At the DFT (r2SCAN) level, Pb₂(BO₃)F (space group #176) shows an electron occupation of the 6s subshell per lead atom of 1.8, a VBM-referenced center of mass of the occupied Pb 6s partial DOS of -5.13 eV, an electron occupation of the 6p subshell per lead atom of 1.0, a VBM-referenced center of mass of the occupied Pb 6p partial DOS of -2.79 eV, an electron occupation of the 2p subshell per boron atom of 1.0 and a VBM-referenced center of mass of the occupied B 2p partial DOS of -4.22 eV.

According to DFT (r2SCAN), BaPtZn₂Sn (space group #107) has an electron occupation of the 5p subshell per barium atom of 6.0, a barycentre of the filled part of the Ba 5p band referenced to the Fermi energy of -13.45 eV, an electron occupation of the 5d subshell per platinum atom of 9.4, a barycentre of the filled part of the Pt 5d band referenced to the Fermi energy of -2.87 eV, an electron occupation of the 3d subshell per zinc atom of 10 and a barycentre of the filled part of the Zn 3d band referenced to the Fermi energy of -7.24 eV.

At the DFT (r2SCAN) level, Y3Ru2Zn3 (space group Cmcm) shows an electron occupation of the 4d subshell per yttrium atom of 2.2, a barycentre of the filled part of the Y 4d band referenced to the Fermi energy of -1.98 eV, an electron occupation of the 4d subshell per ruthenium atom of 7.8, a barycentre of the filled part of the Ru 4d band referenced to the Fermi energy of -1.72 eV, an electron occupation of the 3d subshell per zinc atom of 9.9 and a barycentre of the filled part of the Zn 3d band referenced to the Fermi energy of -7.22 eV.

At the r2SCAN+rVV10 level, Cs₂NbBr₄F₂ (space group #12) shows an electron occupation of the 5p subshell per cesium atom of 6.0, a VBM-referenced center of mass of the occupied Cs 5p partial DOS of -8.05 eV, an electron occupation of the 4d subshell per niobium atom of 3.0, a VBM-referenced center of mass of the occupied Nb 4d partial DOS of -3.86 eV, an electron occupation of the 4p subshell per bromine atom of 5.5 and a VBM-referenced center of mass of the occupied Br 4p partial DOS of -2.81 eV.

According to DFT (r2SCAN), VMnRu₂ (space group #225) has an electron occupation of the 3d subshell per vanadium atom of 3.8, a barycentre of the filled part of the V 3d band referenced to the Fermi energy of -2.48 eV, an electron occupation of the 3d subshell per manganese atom of 5.5, a barycentre of the filled part of the Mn 3d band referenced to the Fermi energy of -2.85 eV, an electron occupation of the 4d subshell per ruthenium atom of 7.4 and a barycentre of the filled part of the Ru 4d band referenced to the Fermi energy of -2.91 eV.

At the DFT (r2SCAN) level, YSnGe (space group #63) shows an electron occupation of the 4d subshell per yttrium atom of 2.2, a barycentre of the filled part of the Y 4d band referenced to the Fermi energy of -2.19 eV, an electron occupation of the 5s subshell per tin atom of 1.4, a barycentre of the filled part of the Sn 5s band referenced to the Fermi energy of -7.20 eV, an electron occupation of the 5p subshell per tin atom of 2.7 and a barycentre of the filled part of the Sn 5p band referenced to the Fermi energy of -2.71 eV.

According to DFT (r2SCAN), Ti₄CoZn (space group #123) has an electron occupation of the 3d subshell per titanium atom of 3.0, a barycentre of the filled part of the Ti 3d band referenced to the Fermi energy of -1.43 eV, an electron occupation of the 3d subshell per cobalt atom of 7.8, a barycentre of the filled part of the Co 3d band referenced to the Fermi energy of -2.42 eV, an electron occupation of the 3d subshell per zinc atom of 9.9 and a barycentre of the filled part of the Zn 3d band referenced to the Fermi energy of -7.30 eV.

At the DFT (r2SCAN) level, Th₆TcIn₂ (space group #189) shows an electron occupation of the 5s subshell per indium atom of 1.1, a barycentre of the filled part of the In 5s band referenced to the Fermi energy of -5.53 eV, an electron occupation of the 5p subshell per indium atom of 2.0 and a barycentre of the filled part of the In 5p band referenced to the Fermi energy of -1.69 eV.

According to r2SCAN+rVV10, Sb₃O₂F₅ (space group #13) has an electron occupation of the 5s subshell per antimony atom of 1.6, a VBM-referenced center of mass of the occupied Sb 5s partial DOS of -5.42 eV, an electron occupation of the 5p subshell per antimony atom of 1.3, a VBM-referenced center of mass of the occupied Sb 5p partial DOS of -3.51 eV, an electron occupation of the 2p subshell per oxygen atom of 5.0 and a VBM-referenced center of mass of the occupied O 2p partial DOS of -3.03 eV.

At the r2SCAN+rVV10 level, C₆H₁₅F₄NS (space group #2) shows an electron occupation of the 2p subshell per carbon atom of 3.1, a VBM-referenced center of mass of the occupied C 2p partial DOS of -4.30 eV, an electron occupation of the 1s subshell per hydrogen atom of 0.7, a VBM-referenced center of mass of the occupied H 1s partial DOS of -4.59 eV, an electron occupation of the 2p subshell per nitrogen atom of 3.4 and a VBM-referenced center of mass of the occupied N 2p partial DOS of -4.59 eV.

According to DFT (r2SCAN), ordered Nb₅Sn₁.₅Ge₁.₅ (space group #42) has an electron occupation of the 4s subshell per germanium atom of 1.2, a barycentre of the filled part of the Ge 4s band referenced to the Fermi energy of -9.67 eV, an electron occupation of the 4p subshell per germanium atom of 2.8 and a barycentre of the filled part of the Ge 4p band referenced to the Fermi energy of -3.85 eV.

At the r2SCAN+rVV10 level, Al2Sn2Se5 (space group C2/m) shows an electron occupation of the 3p subshell per aluminum atom of 1.6, an electron occupation of the 5s subshell per tin atom of 1.9, a VBM-referenced center of mass of the occupied Sn 5s partial DOS of -6.14 eV, an electron occupation of the 5p subshell per tin atom of 1.7, an electron occupation of the 4p subshell per selenium atom of 4.6 and a VBM-referenced center of mass of the occupied Se 4p partial DOS of -3.70 eV.